Simulation summary

orthorhombic tellurium dioxide (space group #43), wavelength: 193 | HSE06 | n(193 nm, HSE06): 2.38 | birefringence at 193 nm from the HSE06 band structure: 0.474